First-principles data

Compound	Space group	Case	Method	Remark	Result
TaN	P-6m2, hexagonal	helium interstitial migration, in the slowest direction, within the (001) plane	PBEsol + harmonic transition-state theory on rescaled r2SCAN geometries and vibrations	not checked against measurements; most of the impurity would be trapped at vacancies, so a measured diffusivity would be lower	log10 diffusivity (m²/s, T = 100 °C) -39.8; log10 diffusivity (m²/s, T = 400 °C) -24.5; log10 diffusivity (m²/s, T = 800 °C) -17.3; Arrhenius activation energy E$_a$ of diffusion at 400 °C 2.55 eV; log₁₀[D₀/(m² s⁻¹)] at 400 °C -5.3
RuAl	Pm-3m, cubic	sulfur interstitial migration	r2SCAN + harmonic transition-state theory	not checked against measurements; most of the impurity would be trapped at vacancies, so a measured diffusivity would be lower	log10 diffusivity (m²/s, T = 100 °C) -21.1; log10 diffusivity (m²/s, T = 400 °C) -14.3; log10 diffusivity (m²/s, T = 800 °C) -11.1; Arrhenius activation energy E$_a$ of diffusion at 400 °C 1.13 eV; log₁₀[D₀/(m² s⁻¹)] at 400 °C -5.8
Co	P6$_3$/mmc, hexagonal	oxygen interstitial migration, ferromagnetic, in the fastest direction, nearly isotropic	r2SCAN + harmonic transition-state theory on rescaled RPBE geometries and vibrations	the same calculation in RPBE missed its lab check on diffusivities; this functional tends to overestimate metals' moments	log10 diffusivity (m²/s, T = 100 °C) -18.9; log10 diffusivity (m²/s, T = 400 °C) -13.3; log10 diffusivity (m²/s, T = 800 °C) -10.7; Arrhenius activation energy E$_a$ of diffusion at 400 °C 0.93 eV; log₁₀[D₀/(m² s⁻¹)] at 400 °C -6.3
OsAl	Pm-3m, cubic	carbon interstitial migration	r2SCAN + harmonic transition-state theory	not checked against measurements	log10 diffusivity (m²/s, T = 100 °C) -30.6; log10 diffusivity (m²/s, T = 400 °C) -19.8; log10 diffusivity (m²/s, T = 800 °C) -14.8; Arrhenius activation energy E$_a$ of diffusion at 400 °C 1.80 eV; log₁₀[D₀/(m² s⁻¹)] at 400 °C -6.4
Mo$_3$Si	Pm-3n, cubic	hydrogen interstitial migration, no tunneling	r2SCAN+rVV10 + harmonic transition-state theory on rescaled r2SCAN geometries and vibrations	not checked against measurements	log10 diffusivity (m²/s, T = 100 °C) -10.2; log10 diffusivity (m²/s, T = 400 °C) -8.6; log10 diffusivity (m²/s, T = 800 °C) -7.9; Arrhenius activation energy E$_a$ of diffusion at 400 °C 0.26 eV; log₁₀[D₀/(m² s⁻¹)] at 400 °C -6.7
TiSi	Pnma, orthorhombic	boron interstitial migration, in the slowest direction, along [001]	r2SCAN + harmonic transition-state theory	not checked against measurements; most of the impurity would be trapped at vacancies, so a measured diffusivity would be lower	log10 diffusivity (m²/s, T = 100 °C) -33.1; log10 diffusivity (m²/s, T = 400 °C) -21.0; log10 diffusivity (m²/s, T = 800 °C) -15.3; Arrhenius activation energy E$_a$ of diffusion at 400 °C 2.02 eV; log₁₀[D₀/(m² s⁻¹)] at 400 °C -5.9
WSi$_2$	I4/mmm, tetragonal	boron interstitial migration, in the slowest direction, within the (001) plane	r2SCAN + harmonic transition-state theory	not checked against measurements; most of the impurity would be trapped at vacancies, so a measured diffusivity would be lower	log10 diffusivity (m²/s, T = 100 °C) -38.8; log10 diffusivity (m²/s, T = 400 °C) -24.3; log10 diffusivity (m²/s, T = 800 °C) -17.5; Arrhenius activation energy E$_a$ of diffusion at 400 °C 2.42 eV; log₁₀[D₀/(m² s⁻¹)] at 400 °C -6.2
an extra O atom in amorphous Ta50N32O18	-	mean over cells, no tunneling	r2SCAN + harmonic transition-state theory	not checked against measurements; the chain of hops may not join up in DFT; exchange with the host's own atoms wasn't searched, and may be easier; for H in metallic glasses such barriers are mostly above the measured ones; a learned potential made the glass; may be off by several orders of magnitude	base-10 logarithm of the diffusivity in m²/s at 25 °C -47.7; base-10 logarithm of the diffusivity in m²/s at 100 °C -39.4; base-10 logarithm of the diffusivity in m²/s at 400 °C -24.8
RuSi	Pm-3m, cubic	boron interstitial migration	RPBE + harmonic transition-state theory on rescaled r2SCAN geometries and vibrations	not checked against measurements; most of the impurity would be trapped at vacancies, so a measured diffusivity would be lower	log10 diffusivity (m²/s, T = 100 °C) -25.9; log10 diffusivity (m²/s, T = 400 °C) -17.1; log10 diffusivity (m²/s, T = 800 °C) -12.9; Arrhenius activation energy E$_a$ of diffusion at 400 °C 1.48 eV; log₁₀[D₀/(m² s⁻¹)] at 400 °C -6.0
Ir	Fm-3m, cubic	iodine interstitial migration, on the way I takes a site of Ir and pushes that atom out	r2SCAN + harmonic transition-state theory	not checked against measurements; the small cell strains the interstitial, raising its energy; the small cell strains the saddle, raising its energy; most of the impurity would be trapped at vacancies, so a measured diffusivity would be lower	log10 diffusivity (m²/s, T = 100 °C) -28.9; log10 diffusivity (m²/s, T = 400 °C) -18.6; log10 diffusivity (m²/s, T = 800 °C) -13.8; Arrhenius activation energy E$_a$ of diffusion at 400 °C 1.71 eV; log₁₀[D₀/(m² s⁻¹)] at 400 °C -5.8
CuAl$_2$	I4/mcm, tetragonal	boron interstitial migration, in the fastest direction, along [001]	r2SCAN + harmonic transition-state theory	not checked against measurements	log10 diffusivity (m²/s, T = 100 °C) -10.9; log10 diffusivity (m²/s, T = 400 °C) -9.1; log10 diffusivity (m²/s, T = 800 °C) -8.2; Arrhenius activation energy E$_a$ of diffusion at 400 °C 0.30 eV; log₁₀[D₀/(m² s⁻¹)] at 400 °C -6.8
Ru2Al3	I4/mmm	F migration by the interstitial mechanism, in the fastest direction, within the (001) plane	r2SCAN + harmonic transition-state theory	not checked against measurements; the barrier differs much at the rougher settings that chose the path; most of the impurity would be trapped at vacancies, so a measured diffusivity would be lower	log10 diffusivity (m²/s, T = 100 °C) -15.4; log10 diffusivity (m²/s, T = 400 °C) -11.8; log10 diffusivity (m²/s, T = 800 °C) -10.2; Arrhenius activation energy E$_a$ of diffusion at 400 °C 0.59 eV; log₁₀[D₀/(m² s⁻¹)] at 400 °C -7.4